According to HSE, lithium scandium oxide (LiScO2) (I41/amd) has a calculated min. direct gap of 5.78 eV.
According to HSE, Tl2CdSnTe4 (I-42m) has a calculated min. direct gap of 1.13 eV, a mass per unit volume of 7.03 g/cm³ and a formation energy ΔE_cp relative to the most competing phases of -12 meV/atom.